formula, space group, system, method, remark, result
ZrTi3O8, C222, "+2.4% biaxial strain in the (010) plane, other dimensions held", PW91, doubtful, hole effective mass mh* harmonically averaged over directions 2.617 m₀
monoclinic GeSi₅, "P2/m, No. 10", -, DFT-PBE, -, hole effective mass mh* harmonically averaged over directions 0.199 m₀
orthorhombic SrTiO₃ (strontium titanate), "Imma, No. 74", -, DFT-PBE, doubtful, hole effective mass mh* harmonically averaged over directions 1.454 m₀
rhombohedral Zn₃GaAlO₆, "R3m, No. 160", -3% strain applied along the [0001] axis, DFT-PBEsol, -, hole effective mass mh* harmonically averaged over directions 1.061 m₀; total energy per atom referenced to zero strain 7.489 meV per atom; applied uniaxial stress (σ > 0 for tension) -7.072 GPa
monoclinic ZnCdSi₂O₆, "Cm, No. 8", "biaxial ε∥ = -1.5%, (010) plane", DFT-PBEsol, -, "hole effective mass mh* harmonically averaged over directions 0.881 m₀; total energy per atom referenced to zero strain 6.025 meV per atom; average in-plane normal stress (+ tensile, − compressive) -6.472 GPa"
B1 lithium chloride, -, -, PBE+D2, -, hole effective mass mh* harmonically averaged over directions 1.143 m₀
Sr2YInTe5, Cmc21, -, DFT-PBE, -, hole effective mass mh* harmonically averaged over directions 0.366 m₀; GH 15.78 GPa; Hill Young's modulus EH 40.19 GPa; polycrystalline Poisson's ratio ν (Hill average) 0.274; longitudinal sound velocity vl (polycrystalline) 3.069 km s⁻¹
trigonal BeZnSeTe, "P3m1, No. 156", -, GLLB-SC, -, hole effective mass mh* harmonically averaged over directions 0.322 m₀
rhombohedral Cs₄MgAs₂Cl₁₂, "R3̄m, No. 166", "+1% biaxial strain in (101̄0), no Poisson relaxation", DFT-PBEsol, doubtful, hole effective mass mh* harmonically averaged over directions 1.978 m₀
GaAl2PAs2, P3m1, -, DFT (LDA), -, hole effective mass mh* harmonically averaged over directions 0.164 m₀
hexagonal WMoSe₂Te₂, "P6̄m2, No. 187", -, rSCAN, -, hole effective mass mh* harmonically averaged over directions 0.625 m₀
tetragonal CaPbSn₂O₆, "P4/mmm, No. 123", -, DFT-PBEsol, doubtful, hole effective mass mh* harmonically averaged over directions 1.701 m₀